| Compound | Space group | Functional | Remark | Result |
|---|---|---|---|---|
| cation-initiated In4P3As on GaIn3As3Sb under −1.2% strain | - | VASP (PBE) | positive if it keeps its carrier in the second material | valence-band offset ΔEv 0.420 eV; conduction band discontinuity 0.336 eV |
| CaGaC3 | P6/mmm | DFT-r2SCAN | - | volume per atom 14 Å3/atom |
| 10^18.82 cm⁻³ Li-doped SnS from growth at 450 °C and anion share 1 | - | Our DFT code (r2SCAN) | - | log₁₀(p/cm⁻³) 19.93; compensating charge density (log10 of the value in cm⁻³) 12.36; chemical potential excess over saturation -0.374 eV |
| LuRh | #221 | DFT-PBE | - | calculated VBM–CBM gap 0.0 eV |
| 10^16.6 cm⁻³ Sr-doped Cu2O from growth at 620 °C and anion share 0.8 | - | VASP (PBEsol with hybrid band edges) | - | compensating charge density (log10 of the value in cm⁻³) 18.14 |
| (110) MgPt2In surface | #225 | PET-MAD, on a structure that it relaxed and DFT didn't | - | C adsorption energy from a machine-learned potential (structure relaxed with the same potential) 2.71 eV; E_ads(CH3) from MLIP relaxation 0.75 eV; difference in adsorption energies (C minus CH3) from geometry optimisation with a machine-learned force field 1.97 eV |
| AcCuPb | P63/mmc | DFT-r2SCAN | - | E_f -0.5 eV per atom |
| ThSnI6 | #163 | r2SCAN+rVV10 | - | E_f -1.1 eV per atom |